First-principles data

| Formula | Case | Method | Calculated gap between the highest occupied and lowest unoccupied states at Γ for a sheet supercell of 122 atoms [eV] |
|---|---|---|---|
| one Xe atom on free-standing monolayer h-BN with a 16-atom hole (four rings, fused as in pyrene) whose 10 rim atoms each carry one H | the relaxed defect's two sides differ, and one is called the upper, at the transition state for passing through | HSE06-D3(BJ) on r2SCAN+rVV10 geometries | 5.77 |